{"formula": "BaPbF4", "sg": "P4/mmm", "xc": "RPA@r²SCAN", "remark": "doubtful: it includes the strain energy of another functional's geometry", "formation energy [eV atom⁻¹]": -3.27}
{"formula": "AlMgZr2", "sg": "P4/mmm, #123", "xc": "PBEsol", "electronic density of states near the Fermi level (within about 0.2 eV) [states/eV per atom]": 0.823, "average Fermi velocity [10⁵ m/s]": 3.259, "shear modulus (VRH average) [GPa]": 44.91, "isotropic Young's modulus in the Voigt–Reuss–Hill (VRH) scheme [GPa]": 115.5, "elastic modulus C11 [GPa]": 140.3, "elastic modulus C12 [GPa]": 62.16}
{"formula": "MgLa2HfO6", "sg": "R3", "xc": "PBEsol", "elastic-constant Debye temperature TD [K]": 396.8}
{"formula": "MoTaW2", "sg": "Imm2, #44", "xc": "LDA", "V/N [Å³ per atom]": 15.8}
{"formula": "Hg2MgS4Zn", "sg": "I-42m, #121", "xc": "vdW-DF3-opt1", "remark": "doubtful: it includes the strain energy of another functional's geometry", "formation energy [eV atom⁻¹]": -0.71}
{"formula": "V4GaPb", "sg": "P4/mmm", "xc": "v2-sregTM", "theoretical energy gap [eV]": 0.00}
{"formula": "Be2Zn2Te3S", "sg": "Pm", "xc": "r²SCAN", "average nearest-neighbor distance around Te (CN = 4) [Å]": 2.546, "average nearest-neighbor distance around S (CN = 4) [Å]": 2.276}
{"formula": "Al3Mo", "sg": "P63/mmc, #194", "xc": "r²SCAN", "ρ [g cm⁻³]": 4.923, "average nearest-neighbour interatomic distance [Å]": 2.758, "cell parameter a [Å]": 5.522, "c lattice constant [Å]": 4.519, "Mo-site bond length averaged over the 12 nearest neighbours [Å]": 2.764}